With RPBE//rev-vdW-DF2, we obtain for the reaction Ru(chd)(CO)3* + O* → Ru(CO)3* + cyclo[CH(O)CH2CH2CHCHCH]* on Ru(10-15) precovered with 5.9 O per nm² (1.69 nm² cell, chd: 1,3-cyclohexadiene) (remark: a ligand is bound by another atom than usual; the layer rearranges into a higher form than its reference, and a lower one may exist; an adsorbed state may be short-lived; the barrier may be far too high, as the path may not begin at the reactant's lowest pose; the search may have missed a lower arrangement of the layer; only an estimate, as no saddle converged) an energy barrier measured from the isolated adsorbed reactants of 1.91 eV.
With RPBE//rev-vdW-DF2, we obtain for the surface reaction Ir(acetylacetonate)* + O* → Ir(CH3C(O)CHC(CH2)O)* + OH* on Ir(100) (acac: acetylacetonate) an energy barrier measured from the isolated adsorbed reactants of 0.93 eV.